Compound	Space group	Functional	Result
Mg3 Se1 Te2	Cmc2₁	r2SCAN+rVV10	density 3.67 g/cm³; energy above competing phases 12 meV/atom; cohesive energy 3.35 eV/atom
La5 Ru1 S4	I4/m	r2SCAN	bulk modulus 70 GPa
Pd8Cu7In3	Cmmm	vdW-DF-cx	volume 14.3 Å³/atom
Cu9 Mg1 Mn1 S13 Sb4 Tl1	C2	HSE06	computed least direct gap 1.83 eV; density 4.80 g/cm³; energy above competing phases 22 meV/atom